{"compound": "Ti", "space_group": "P6/mmm, #191", "system": "under 6 GPa pressure", "method": "vdW-DF", "D(E) averaged from about 0.2 eV below to about 0.2 eV above EF [states/eV per atom]": 0.988}
{"compound": "AuTlO2", "space_group": "P63/mmc", "method": "PBE", "remark": "doubtful", "D(E) averaged from about 0.2 eV below to about 0.2 eV above EF [states/eV per atom]": 0.299}
{"compound": "Pt2GaSb", "space_group": "Pmn21", "method": "WC", "D(E) averaged from about 0.2 eV below to about 0.2 eV above EF [states/eV per atom]": 0.266}
{"compound": "NaTl-type LiAl", "system": "+1% biaxial strain parallel to (111)", "method": "PBE", "D(E) averaged from about 0.2 eV below to about 0.2 eV above EF [states/eV per atom]": 0.180, "⟨vF⟩ [10⁵ m/s]": 5.568, "elastic strain energy [meV atom⁻¹]": 1.244, "mean in-plane stress σ∥ (positive = tensile) [GPa]": 1.245}